Simulation summary

r²SCAN gives rhombohedral Ti₂V₂Ru in No. 166 a lowest zone-centre optic mode frequency (negative when imaginary) of 177.9 cm⁻¹.
PBEsol gives monoclinic chromium diarsenide in No. 12 (uniaxial strain ε = +3% along [001]) a lowest zone-centre optic mode frequency (negative when imaginary) of 129.0 cm⁻¹.
HSE06 predicts that tetragonal CdIn₂SiN₄ in No. 121 has a lowest zone-centre optic mode frequency (negative when imaginary) of 126.0 cm⁻¹.
LDA gives La2OSe2 in Ibam a lowest zone-centre optic mode frequency (negative when imaginary) of 83.94 cm⁻¹.
SevenNet-l3i5 (machine-learned potential) gives tetragonal Mg₈Cu₂AlZn in No. 89 (uniaxial strain ε = +0.5% along [001]) a lowest zone-centre optic mode frequency (negative when imaginary) of 91.48 cm⁻¹.
HSE06 predicts that c-Zr3N4 in I-43d (+2% biaxial strain in the (001) plane) has a lowest zone-centre optic mode frequency (negative when imaginary) of 118.8 cm⁻¹.
PBEsol gives rhombohedral Zn₆MgS₆Se in No. 160 a lowest zone-centre optic mode frequency (negative when imaginary) of 29.10 cm⁻¹.
optB88-vdW predicts that Cu2Ga3 in P-3m1 has a lowest zone-centre optic mode frequency (negative when imaginary) of 68.94 cm⁻¹.